compound	space group	system	method	remark	result
Zr2MoAu	P4/mmm	-	MACE-MPA-0 (machine-learned potential)	-	E_f -0.32 eV atom⁻¹
PNO	I212121	-	PET-MAD-S 1.6 (machine-learned potential)	-	cell volume per atom 12.5 Å3/atom
ordered Sn0.5Ge0.5S	Pm	-	mBEEF	-	average electron effective mass 0.32 m_e
ordered In0.125Al0.875As0.625P0.375	R3m	-	PET-OMat-S+D3(BJ) (machine-learned potential)	without LO-TO splitting	highest-frequency Γ mode without LO–TO splitting 450 1/cm
Co4Sb3AsS4	P1	-	optB88-vdW+U	doubtful: it includes the strain energy of another functional's geometry	ΔE_mix vs. Pca21 CoAsS and Pca21 CoSbS 13.28 meV/atom
LaTlSe2	P63/mmc	-	PET-OMAD-S (machine-learned potential)	-	E_f -1.31 eV atom⁻¹
GaY3N	Pm-3m	uniaxial [001] strain of -0.8%	DFT-PBEsol	-	density of states within about 0.2 eV of the Fermi energy 0.352 states/eV per atom; direction-averaged Drude plasma frequency 3.252 eV; bare in-plane plasma frequency ω_p,ab 3.258 eV; unscreened plasma frequency along c 3.241 eV; mean ρ_0 × λ over crystal directions 22.50 10⁻¹⁶ Ω m²; ρλ perpendicular to the c-axis 22.43 10⁻¹⁶ Ω m²
ordered Mg0.8Zn0.2O	I4/m	-	DFT-HSE06	-	calculated minimum direct band gap 5.729 eV
Li7Sb	P-6m2	-	DFT-r2SCAN	-	density ρ 1.854 g/cm³; average nearest-neighbor distance 2.928 angstrom; unit cell dimension a 6.090 angstrom; c-axis lattice parameter 4.749 angstrom; mean distance d_avg of the 12 nearest atoms from the Li site 3.005 angstrom
Ge3S2Se	Immm	-	DFT-r2SCAN	without LO-TO splitting	highest-frequency Γ mode without LO–TO splitting 208 1/cm
BeRbP	P-6m2	-	DFT-PBEsol	-	bulk modulus B_0 46 GPa
VLiNaKTe4	I-4	-	DFT-r2SCAN	-	E_f -0.77 eV atom⁻¹
ordered Na0.5Li0.5BeP	P-3m1	-	PBEsol on HSE06 bands+SOC	-	one-third of the trace of the electron mobility tensor at 300 K 68.10 cm² V⁻¹ s⁻¹; 300 K electron mobility parallel to the basal plane 58.30 cm² V⁻¹ s⁻¹; μ_n (∥ c, T = 300 K) 87.71 cm² V⁻¹ s⁻¹; hole mobility μ_h at 300 K (averaged over directions) 56.77 cm² V⁻¹ s⁻¹; basal-plane hole mobility at 300 K 82.35 cm² V⁻¹ s⁻¹; mobility of holes in the c direction at 300 K 5.625 cm² V⁻¹ s⁻¹
ordered Sn0.875Si0.125	I-42m	-	SCAN+rVV10	-	E_f 0.16 eV atom⁻¹
Ga2GeSe	I-42d	under 2 GPa	DFT-r2SCAN	-	calculated minimum direct band gap 1.038 eV
Sn8PbSi	I-4	on the lattice of Sn8GeSi	DFT-r2SCAN	-	density of states within about 0.2 eV of the Fermi energy 0.017 states/eV per atom
Li2Cu3Ni3	Fmmm	-	DFT-HSE06	doubtful: the cell and its end members may not have kept one structure	ΔE_mix vs. Pm-3m LiCu3 and Pm-3m LiNi3 74.37 meV/atom
In2Au3Zr2	R-3m	-	r2SCAN+SOC	-	E_f -0.43 eV atom⁻¹
NiPdGe	P4/nmm	uniaxial [001] strain of -0.5%	DFT (LDA)	-	cell volume per atom 12.9 Å3/atom
Pt4Ir	I4/m	uniaxial [110] strain of +2%	DFT-PBEsol	-	density of states within about 0.2 eV of the Fermi energy 1.534 states/eV per atom; total energy per atom referenced to zero strain 4.295 meV/atom; σ (uniaxial, tension positive) 4.366 GPa
lithium peroxide	P42/mnm	biaxial ε_∥ = -2%, (001) plane	HSE06+BSE	-	E_b^exc of the direct-exciton ground state 3.852 eV; energy of the lowest optically active exciton 4.941 eV
CuAuBa2	R3m	-	DFT-HSE06	-	Debye temperature Θ_D from the average sound velocity 116.0 K
LaAgSi2	Cmcm	-	DFT-PBEsol	-	lowest optical-branch frequency at the BZ center (negative for an imaginary mode) 90.64 1/cm
Zn3Mg3SSe2Te3	Pm	-	DFT-PBEsol	-	bulk modulus B_0 49 GPa